Calculated properties

At the PBEsol level, SnSiC2 [P-4m2] (-1% biaxial strain in the (100) plane) shows an energy relative to the unstrained cell of 3.455 meV/atom and a mean in-plane stress, positive in tension of -4.246 GPa.